First-principles data

1. gaseous Ni(OH)(iPr-amd), name: (N,N'-diisopropylacetamidinato)(hydroxo)nickel: B2GP-PLYP-D3(BJ)//ωB97X-D3(BJ) (remark: the singlet is spin-contaminated, so the true gap may differ much) electronic energy of the singlet relative to the triplet 0.50 eV
2. gaseous Co(EtCp)F⁺, triplet, cation of: (ethylcyclopentadienyl)fluorocobalt: r²SCAN-D4//ωB97X-D3(BJ) (remark: a ground state's spin is unsure) electronic energy of the singlet relative to the triplet -0.29 eV, electronic energy of the quintet relative to the triplet 0.09 eV
3. gaseous Co(NH2)(cod), name: amido(1,5-cyclooctadiene)cobalt: B2GP-PLYP-D3(BJ)//ωB97X-D3(BJ) (remark: the singlet is spin-contaminated, so the true gap may differ much; spin-contaminated) electronic energy of the singlet relative to the triplet 0.29 eV